DFT results

| compound | symmetry | functional | RI at 589 nm (vibration direction 9° from a) | refractive index along the b axis at 589 nm | refractive index at 589 nm for light polarized nearly perpendicular to the ab plane |
|---|---|---|---|---|---|
| Lu<sub>3</sub>LaS<sub>6</sub> | P2<sub>1</sub>/m, No. 11 | r2SCAN shifted to the HSE06 gap | 2.66 | 2.69 | 2.69 |